| compound | case | method | remark | result |
|---|---|---|---|---|
| LaF3(0001) surface | ligand transfer F* + MoO2Cl2 → Cl* + MoO2FCl, which hands Cl to a top La atom (originally bonded to 9 F), surface unit cell of 1.33 nm² | RPBE//r2SCAN+rVV10 | not checked against measurements | energy of the most strongly bound state found (relative to the separated reactants) 0.03 eV |
| CaF2(111) surface | ligand transfer F* + TiCl4 → Cl* + TiFCl3, which hands Cl to a top Ca atom (originally bonded to 7 F), surface unit cell of 1.52 nm² | RPBE//r2SCAN+rVV10 | not checked against measurements | energy of the most strongly bound state found (relative to the separated reactants) -0.23 eV; reaction energy (from the most strongly bound state found to the separated products) -0.01 eV |